Simulation summary

| crystal | case | theory | remark | Bader net atomic charge of the reacting Ru at the saddle point [e] | Bader net atomic charge of the reacting C at the saddle point [e] | Bader net atomic charge of the reacting H at the saddle point [e] |
|---|---|---|---|---|---|---|
| clean ruthenium (10-10) surface | reaction Hf(NMe2)4 → C8H23HfN4* + H* (by C-H scission; Hf(NMe2)4 = tetrakis(dimethylamido)hafnium), 0.92 nm² supercell | r²SCAN+rVV10 | crowded by its periodic images; its electronic state is in doubt; r2SCAN+rVV10's magnetism here may be an artefact | 0.06 | 0.21 | -0.04 |